Computed values

compound & space group & theory & calculated bandgap [eV] \\
\hline
F$_{2}$O$_{12}$Y$_{8}$ & C2/m, No. 12 & hybrid DFT (HSE06) & 5.78 \\